Relaxed structures from a DFT study of Co(CH2CHCH)(CO)3 adsorbed on Co/Si-terminated CoSi2(110)

They can include metastable forms and reference structures, such as a clean host or a free molecule. Learned potentials proposed many of the starting structures, and made any amorphous part.

A slab (C6Co41H4O3Si80), relaxed in rev-vdW-DF2 with the first 72 atoms held:
134
Lattice="13.1029 0 0 -4.3676 12.3535 0 0 0 25" pbc="T T F"
Co 0 0 6
Co 6.551 0 6
Si 2.184 0.772 6
Si 8.735 0.772 6
Si 0 2.316 6
Si 6.551 2.316 6
Co 2.184 3.088 6
Co 8.735 3.088 6
Si 4.368 3.861 6
Si 10.919 3.861 6
Si 2.184 5.405 6
Si 8.735 5.405 6
Co -2.184 6.177 6
Co 4.368 6.177 6
Si 0 6.949 6
Si 6.551 6.949 6
Si -2.184 8.493 6
Si 4.368 8.493 6
Co 0 9.265 6
Co 6.552 9.265 6
Si 2.184 10.037 6
Si 8.735 10.037 6
Si 0 11.581 6
Si 6.551 11.581 6
Co 3.276 0 7.891
Co 9.827 0 7.891
Si 5.46 0.772 7.891
Si 12.011 0.772 7.891
Si 3.276 2.316 7.891
Si 9.827 2.316 7.891
Co -1.092 3.088 7.891
Co 5.459 3.088 7.891
Si 1.092 3.861 7.891
Si 7.643 3.861 7.891
Si -1.092 5.405 7.891
Si 5.46 5.405 7.891
Co 1.092 6.177 7.891
Co 7.643 6.177 7.891
Si 3.276 6.949 7.891
Si 9.827 6.949 7.891
Si 1.092 8.493 7.891
Si 7.643 8.493 7.891
Co -3.276 9.265 7.891
Co 3.276 9.265 7.891
Si -1.092 10.037 7.891
Si 5.46 10.037 7.891
Si -3.276 11.581 7.891
Si 3.276 11.581 7.891
Co 0 0 9.783
Co 6.551 0 9.783
Si 2.184 0.772 9.783
Si 8.735 0.772 9.783
Si 0 2.316 9.783
Si 6.551 2.316 9.783
Co 2.184 3.088 9.783
Co 8.735 3.088 9.783
Si 4.368 3.861 9.783
Si 10.919 3.861 9.783
Si 2.184 5.405 9.783
Si 8.735 5.405 9.783
Co -2.184 6.177 9.783
Co 4.368 6.177 9.783
Si 0 6.949 9.783
Si 6.551 6.949 9.783
Si -2.184 8.493 9.783
Si 4.368 8.493 9.783
Co 0 9.265 9.783
Co 6.552 9.265 9.783
Si 2.184 10.037 9.783
Si 8.735 10.037 9.783
Si 0 11.581 9.783
Si 6.551 11.581 9.783
Co 5.449 3.096 11.63
Co 12.013 3.064 11.617
Co 7.637 6.175 11.606
Co -1.082 12.345 11.631
Co 5.469 12.35 11.629
Si 5.472 0.776 11.686
Si 12.033 0.756 11.706
Si 3.258 2.321 11.713
Si 9.804 2.312 11.687
Si 1.099 3.838 11.717
Si 7.649 3.849 11.691
Si -1.111 5.363 11.652
Si 5.455 5.412 11.693
Co 1.065 6.162 11.686
Si 3.265 6.912 11.704
Si 9.839 6.91 11.743
Si 1.093 8.496 11.665
Si 7.641 8.482 11.691
Co -3.236 9.251 11.739
Co 3.271 9.261 11.692
Si -1.032 10.033 11.747
Si 5.487 10.047 11.683
Si -3.268 11.606 11.69
Si 3.281 11.617 11.678
Si 4.474 8.448 13.424
Si 8.678 10.126 13.443
Si 8.774 0.751 13.545
Si 6.499 2.367 13.545
Si 10.922 3.711 13.52
Si 8.655 5.405 13.543
Si -0.077 6.921 13.484
Si 2.171 10.145 13.47
Co 0.021 0.036 13.581
Co 6.574 0.049 13.563
Si 2.239 0.753 13.565
Si -0.04 2.362 13.575
Co 2.175 3.098 13.597
Co 8.713 3.069 13.575
Si 4.382 3.834 13.557
Si 2.175 5.471 13.619
Co 10.866 5.999 13.603
Co 4.399 6.16 13.555
Si 6.622 6.923 13.586
Si -2.151 8.502 13.603
Co 6.572 9.279 13.561
Si -0.004 11.622 13.563
Si 6.528 11.616 13.567
Co 0.082 9.232 13.692
C -0.863 6.23 15.192
C -2.692 8.062 15.42
H -0.586 5.228 15.541
C -2.197 6.643 15.536
Co 0.835 7.46 15.531
H 9.315 8.079 15.515
C 0.164 9.315 15.585
C 2.509 7.86 15.944
H 10.346 5.985 16.212
H -2.267 8.761 16.16
O 3.506 8.103 16.48
O -0.007 10.018 16.513
C 0.511 6.989 17.197
O 0.277 6.653 18.274

A slab (C6Co41H4O3Si80), relaxed in rev-vdW-DF2 with the first 72 atoms held:
134
Lattice="13.1029 0 0 -4.3676 12.3535 0 0 0 25" pbc="T T F"
Co 0 0 6
Co 6.551 0 6
Si 2.184 0.772 6
Si 8.735 0.772 6
Si 0 2.316 6
Si 6.551 2.316 6
Co 2.184 3.088 6
Co 8.735 3.088 6
Si 4.368 3.861 6
Si 10.919 3.861 6
Si 2.184 5.405 6
Si 8.735 5.405 6
Co -2.184 6.177 6
Co 4.368 6.177 6
Si 0 6.949 6
Si 6.551 6.949 6
Si -2.184 8.493 6
Si 4.368 8.493 6
Co 0 9.265 6
Co 6.552 9.265 6
Si 2.184 10.037 6
Si 8.735 10.037 6
Si 0 11.581 6
Si 6.551 11.581 6
Co 3.276 0 7.891
Co 9.827 0 7.891
Si 5.46 0.772 7.891
Si 12.011 0.772 7.891
Si 3.276 2.316 7.891
Si 9.827 2.316 7.891
Co -1.092 3.088 7.891
Co 5.459 3.088 7.891
Si 1.092 3.861 7.891
Si 7.643 3.861 7.891
Si -1.092 5.405 7.891
Si 5.46 5.405 7.891
Co 1.092 6.177 7.891
Co 7.643 6.177 7.891
Si 3.276 6.949 7.891
Si 9.827 6.949 7.891
Si 1.092 8.493 7.891
Si 7.643 8.493 7.891
Co -3.276 9.265 7.891
Co 3.276 9.265 7.891
Si -1.092 10.037 7.891
Si 5.46 10.037 7.891
Si -3.276 11.581 7.891
Si 3.276 11.581 7.891
Co 0 0 9.783
Co 6.551 0 9.783
Si 2.184 0.772 9.783
Si 8.735 0.772 9.783
Si 0 2.316 9.783
Si 6.551 2.316 9.783
Co 2.184 3.088 9.783
Co 8.735 3.088 9.783
Si 4.368 3.861 9.783
Si 10.919 3.861 9.783
Si 2.184 5.405 9.783
Si 8.735 5.405 9.783
Co -2.184 6.177 9.783
Co 4.368 6.177 9.783
Si 0 6.949 9.783
Si 6.551 6.949 9.783
Si -2.184 8.493 9.783
Si 4.368 8.493 9.783
Co 0 9.265 9.783
Co 6.552 9.265 9.783
Si 2.184 10.037 9.783
Si 8.735 10.037 9.783
Si 0 11.581 9.783
Si 6.551 11.581 9.783
Co 3.223 0.018 11.61
Co 9.8 0.015 11.631
Si 5.397 0.7 11.642
Co 1.087 6.215 11.619
Si 9.847 6.99 11.633
Co -3.245 9.274 11.635
Co 3.321 9.254 11.594
Si 11.986 0.751 11.686
Si 3.224 2.32 11.698
Si 9.778 2.308 11.732
Co 5.456 3.046 11.742
Co 11.989 3.103 11.724
Si 7.616 3.843 11.667
Si 1.085 3.904 11.676
Si -1.101 5.444 11.724
Si 5.459 5.409 11.686
Si 3.283 6.948 11.688
Si 1.126 8.544 11.689
Si 7.662 8.534 11.701
Si 5.497 10.044 11.706
Si -1.055 10.074 11.676
Si -3.32 11.596 11.718
Si 3.275 11.554 11.667
Co 7.678 6.17 11.756
Si 0.043 2.23 13.439
Si 4.235 3.947 13.413
Si 6.497 2.036 13.488
Si 10.851 3.905 13.545
Co 4.348 6.207 13.55
Co -2.177 6.419 13.534
Si 6.487 7.029 13.481
Si 0.037 7.109 13.515
Co 2.052 12.121 13.507
Si 8.655 0.676 13.588
Si 2.169 0.777 13.577
Co 2.124 3.122 13.558
Co 8.605 3.094 13.632
Si 8.834 5.413 13.563
Si 2.103 5.465 13.569
Si 4.394 8.535 13.573
Si -2.043 8.705 13.575
Co 6.609 9.319 13.59
Co 0.157 9.501 13.56
Si 2.422 9.863 13.636
Si 8.84 9.998 13.578
Si 6.457 11.652 13.564
Si -0.207 11.76 13.646
Co 8.676 12.323 13.589
C 7.413 3.252 15.029
O 6.292 2.674 15.231
C 9.743 6.114 15.203
C 11.359 4.112 15.398
H -0.699 4.478 15.442
H 9.375 7.015 15.701
Co 8.391 4.552 15.801
H 11.322 3.163 15.957
C 10.433 5.153 15.996
C 7.07 5.555 16.439
H 10.646 5.433 17.035
O 6.216 6.113 16.976
C 8.791 3.616 17.242
O 9.011 2.989 18.183

A slab (C6Co41H4O3Si80), relaxed in rev-vdW-DF2 with the first 72 atoms held:
134
Lattice="13.1029 0 0 -4.3676 12.3535 0 0 0 25" pbc="T T F"
Co 0 0 6
Co 6.551 0 6
Si 2.184 0.772 6
Si 8.735 0.772 6
Si 0 2.316 6
Si 6.551 2.316 6
Co 2.184 3.088 6
Co 8.735 3.088 6
Si 4.368 3.861 6
Si 10.919 3.861 6
Si 2.184 5.405 6
Si 8.735 5.405 6
Co -2.184 6.177 6
Co 4.368 6.177 6
Si 0 6.949 6
Si 6.551 6.949 6
Si -2.184 8.493 6
Si 4.368 8.493 6
Co 0 9.265 6
Co 6.552 9.265 6
Si 2.184 10.037 6
Si 8.735 10.037 6
Si 0 11.581 6
Si 6.551 11.581 6
Co 3.276 0 7.891
Co 9.827 0 7.891
Si 5.46 0.772 7.891
Si 12.011 0.772 7.891
Si 3.276 2.316 7.891
Si 9.827 2.316 7.891
Co -1.092 3.088 7.891
Co 5.459 3.088 7.891
Si 1.092 3.861 7.891
Si 7.643 3.861 7.891
Si -1.092 5.405 7.891
Si 5.46 5.405 7.891
Co 1.092 6.177 7.891
Co 7.643 6.177 7.891
Si 3.276 6.949 7.891
Si 9.827 6.949 7.891
Si 1.092 8.493 7.891
Si 7.643 8.493 7.891
Co -3.276 9.265 7.891
Co 3.276 9.265 7.891
Si -1.092 10.037 7.891
Si 5.46 10.037 7.891
Si -3.276 11.581 7.891
Si 3.276 11.581 7.891
Co 0 0 9.783
Co 6.551 0 9.783
Si 2.184 0.772 9.783
Si 8.735 0.772 9.783
Si 0 2.316 9.783
Si 6.551 2.316 9.783
Co 2.184 3.088 9.783
Co 8.735 3.088 9.783
Si 4.368 3.861 9.783
Si 10.919 3.861 9.783
Si 2.184 5.405 9.783
Si 8.735 5.405 9.783
Co -2.184 6.177 9.783
Co 4.368 6.177 9.783
Si 0 6.949 9.783
Si 6.551 6.949 9.783
Si -2.184 8.493 9.783
Si 4.368 8.493 9.783
Co 0 9.265 9.783
Co 6.552 9.265 9.783
Si 2.184 10.037 9.783
Si 8.735 10.037 9.783
Si 0 11.581 9.783
Si 6.551 11.581 9.783
Co 9.797 0.005 11.61
Si 3.314 2.311 11.636
Co 5.461 3.078 11.616
Co 7.647 6.173 11.619
Co 9.82 9.231 11.612
Si -3.307 11.527 11.646
Si 5.47 0.755 11.73
Si 9.824 2.312 11.693
Si 7.673 3.863 11.683
Si -1.083 5.415 11.681
Si 5.457 5.432 11.675
Co 1.121 6.16 11.687
Si 9.842 6.924 11.699
Si 3.302 6.983 11.689
Si 1.093 8.505 11.698
Si 7.612 8.486 11.689
Co 3.267 9.319 11.65
Si -1.103 9.994 11.682
Si 5.476 10.038 11.697
Co -1.113 12.325 11.672
Si 12.007 0.72 11.752
Co -1.03 3.065 11.76
Si 1.175 3.838 11.757
Si 3.227 11.648 11.774
Si 2.05 0.703 13.427
Si 10.851 3.932 13.446
Si 6.561 2.478 13.522
Si 2.28 5.341 13.519
Si 6.614 6.941 13.55
Si -0.025 6.982 13.509
Si 8.753 9.871 13.514
Si 8.808 0.763 13.586
Si 0.102 2.318 13.594
Co 8.744 3.1 13.571
Si 4.514 3.937 13.552
Si 8.691 5.445 13.566
Co -2.183 6.19 13.569
Co 4.41 6.234 13.556
Si -2.201 8.523 13.565
Si 4.332 8.547 13.55
Co 0.004 9.3 13.568
Co 6.542 9.262 13.585
Si 2.186 10.056 13.564
Si -0.061 11.616 13.57
Si 6.434 11.606 13.573
Co 8.656 12.148 13.625
Co 6.534 0.115 13.706
Co 2.401 2.97 13.67
C 5.017 0.565 15.196
C -3.002 12.335 15.151
Co 3.259 1.028 15.318
C -0.325 1.939 15.449
H -2.763 11.326 15.502
C 0.095 0.493 15.566
H 11.697 2.03 15.63
C 2.884 2.889 15.559
O 6.045 0.27 15.778
H 0.205 2.621 16.137
H 8.258 12.237 16.276
O 2.867 3.646 16.463
C 3.2 0.673 17.046
O 3.116 0.421 18.166

A slab (C6Co41H4O3Si80), relaxed in rev-vdW-DF2 with the first 72 atoms held:
134
Lattice="13.1029 0 0 -4.3676 12.3535 0 0 0 25" pbc="T T F"
Co 0 0 6
Co 6.551 0 6
Si 2.184 0.772 6
Si 8.735 0.772 6
Si 0 2.316 6
Si 6.551 2.316 6
Co 2.184 3.088 6
Co 8.735 3.088 6
Si 4.368 3.861 6
Si 10.919 3.861 6
Si 2.184 5.405 6
Si 8.735 5.405 6
Co -2.184 6.177 6
Co 4.368 6.177 6
Si 0 6.949 6
Si 6.551 6.949 6
Si -2.184 8.493 6
Si 4.368 8.493 6
Co 0 9.265 6
Co 6.552 9.265 6
Si 2.184 10.037 6
Si 8.735 10.037 6
Si 0 11.581 6
Si 6.551 11.581 6
Co 3.276 0 7.891
Co 9.827 0 7.891
Si 5.46 0.772 7.891
Si 12.011 0.772 7.891
Si 3.276 2.316 7.891
Si 9.827 2.316 7.891
Co -1.092 3.088 7.891
Co 5.459 3.088 7.891
Si 1.092 3.861 7.891
Si 7.643 3.861 7.891
Si -1.092 5.405 7.891
Si 5.46 5.405 7.891
Co 1.092 6.177 7.891
Co 7.643 6.177 7.891
Si 3.276 6.949 7.891
Si 9.827 6.949 7.891
Si 1.092 8.493 7.891
Si 7.643 8.493 7.891
Co -3.276 9.265 7.891
Co 3.276 9.265 7.891
Si -1.092 10.037 7.891
Si 5.46 10.037 7.891
Si -3.276 11.581 7.891
Si 3.276 11.581 7.891
Co 0 0 9.783
Co 6.551 0 9.783
Si 2.184 0.772 9.783
Si 8.735 0.772 9.783
Si 0 2.316 9.783
Si 6.551 2.316 9.783
Co 2.184 3.088 9.783
Co 8.735 3.088 9.783
Si 4.368 3.861 9.783
Si 10.919 3.861 9.783
Si 2.184 5.405 9.783
Si 8.735 5.405 9.783
Co -2.184 6.177 9.783
Co 4.368 6.177 9.783
Si 0 6.949 9.783
Si 6.551 6.949 9.783
Si -2.184 8.493 9.783
Si 4.368 8.493 9.783
Co 0 9.265 9.783
Co 6.552 9.265 9.783
Si 2.184 10.037 9.783
Si 8.735 10.037 9.783
Si 0 11.581 9.783
Si 6.551 11.581 9.783
Co 5.456 3.105 11.646
Co 1.114 6.167 11.614
Co 7.671 6.159 11.616
Co 3.245 9.273 11.607
Co 9.812 9.251 11.638
Si -3.284 11.546 11.637
Co 5.46 12.33 11.628
Si 12.026 0.736 11.721
Si 5.469 0.773 11.695
Si 3.281 2.348 11.696
Si 9.825 2.292 11.683
Co -1.06 3.075 11.737
Si 7.67 3.849 11.698
Si -1.071 5.424 11.688
Si 5.475 5.441 11.68
Si 9.857 6.925 11.711
Si 3.304 6.963 11.681
Si 1.067 8.489 11.705
Si 7.607 8.464 11.683
Si -1.097 10.004 11.698
Si 5.445 9.996 11.699
Si 3.265 11.585 11.698
Co 3.244 0.013 11.757
Si 1.149 3.861 11.756
Si 10.85 3.926 13.443
Si 8.793 0.746 13.546
Si 6.575 2.325 13.493
Si 4.436 3.973 13.529
Si 2.237 5.494 13.524
Si -2.229 8.511 13.549
Si 0.069 11.502 13.473
Si 6.547 11.476 13.497
Co 8.762 12.135 13.534
Si 2.165 0.819 13.606
Si 0.061 2.279 13.564
Co 8.752 3.071 13.568
Si 8.726 5.419 13.576
Co -2.144 6.19 13.581
Co 4.452 6.282 13.567
Si 6.697 6.826 13.6
Si 0.082 6.889 13.571
Si 4.207 8.583 13.581
Co 6.463 9.116 13.58
Co -0.02 9.226 13.584
Si 8.65 9.862 13.552
Si 2.205 10.004 13.584
Co 2.205 12.351 13.561
Co 2.27 3.15 13.703
C 1.234 0.043 15.167
C -0.442 2.02 15.409
H 11.628 1.629 15.458
C 2.253 3.494 15.594
H -2.771 11.487 15.655
Co 2.529 1.594 15.846
C 0.523 0.995 15.98
C 4.265 1.264 16.037
H -0.423 2.957 15.991
O 5.339 1.086 16.429
O 2.129 4.38 16.364
H 0.262 0.656 16.991
C 2.368 1.723 17.584
O 2.278 1.806 18.731
